DFT results

zinc titanium nitride ZnTiN2 (P3m1) | r²SCAN | frequency of the strongest IR mode 246 cm-1 | intensity of the strongest IR band 5846 km/mol | sum of IR intensities 8943 km/mol | highest polar LO phonon frequency 742 cm-1
Cr3 O24 P6 Ti4 (P-1) | r²SCAN+U and HSE06 | frequency of the strongest IR mode 920 cm-1 | intensity of the strongest IR band 4871 km/mol | sum of IR intensities 35579 km/mol | highest polar LO phonon frequency 1262 cm-1